Compound, Symmetry, Theory, Result
Sc2Ni3Zn, "P6_3/mmc, no. 194", r2SCAN meta-GGA, shear modulus of elasticity 57.4 GPa; Young's modulus 151 GPa; Poisson's ratio 0.32; density 6.53 g/cm^3; hydrostatic bulk modulus 137 GPa; universal anisotropy index A^U 0.74
CrSO4·5H2O, P-1, r²SCAN+U+rVV10, average atomic basin volume of chromium from Bader analysis 10.7 Å³; average atomic basin volume of hydrogen from Bader analysis 1.7 Å³; average atomic basin volume of sulfur from Bader analysis 3.6 Å³; average atomic basin volume of oxygen from Bader analysis 16.6 Å³
tetragonal SnP, -, r2SCAN meta-GGA, visible light transmittance of a 10 nm film 20 %; hyperbolic bandwidth 0.90 eV; mean imaginary dielectric constant ε₂ due to interband transitions at wavelengths of 800 to 2500 nm 0.27
Ba6Pd2HBr3, C2/m, r²SCAN+rVV10, density of states at the Fermi level 0.68 per eV per atom